[r²SCAN] interstitial C near the interface of SiO2 on 4H-SiC(11-20), 1.3 Å into the amorphous SiO2 from interface 2, bonded to 1 C + 1 H + 1 O + 1 Si at charge +2, bonded to 1 O + 2 Si at charge -2 (remark: one site in one model; shallow levels aren't counted; the defect moves or rebonds away from this site): favored charge state with the Fermi energy at the 4H-SiC VBM = 2 e, stable charge q for a Fermi energy at the 4H-SiC conduction-band edge = 0.00 e